DFT results

| Formula | Symmetry | System | Method | Remark | Result |
|---|---|---|---|---|---|
| BaSrZnAl | R3m, #160 | (11-20) face, 4.5 Å thick film | HSE12 | - | average DOS within approximately ±0.2 eV of the Fermi level 0.686 states/eV per atom |
| Sc2Sb2SeS5 | Pm, #6 | - | DFT (LDA) | doubtful: it includes the strain energy of another functional's geometry | formation energy from the elements -1.15 eV atom⁻¹ |
| La2AsTe | R3m, #160 | I replacing Te, 1-in-13 replacement | DFT-PBEsol | - | average DOS within approximately ±0.4 eV of the Fermi level 0.512 states/eV per atom |
| ilmenite CdSnO3 | R-3 | Lu substituting for Sn, 1 in 8 | WC | doubtful: it includes the strain energy of another functional's geometry | ΔE_sub -2.87 eV |
| Ti2TaZn6 | P6/mmm | (10-10) surface, 18.9 Å film | DFT-r2SCAN | - | workfunction 4.76 eV |
| LiMgH3 | R-3 | Co substituting for Li, 1 in 8 | B1WC | - | calculated maximum bandgap in the neighbourhood of the Fermi energy 3.091 eV; calculated highest occupied to lowest unoccupied eigenvalue gap 3.091 eV; total spin moment per cell 2 Bohr magnetons; max. atomic spin moment m_s 1.727 Bohr magnetons |
| Nb5Si4 | P63/mcm, #193 | Pb replacing Si (8-fold site), 1-in-16 replacement | rev-vdW-DF2 | - | average DOS within approximately ±0.4 eV of the Fermi level 0.599 states/eV per atom |
| In2AlAs3 | Pm, #6 | Fe replacing Al (site 1 of 2), 1-in-4 replacement | DFT-r2SCAN | - | ΔE_sub 1.98 eV |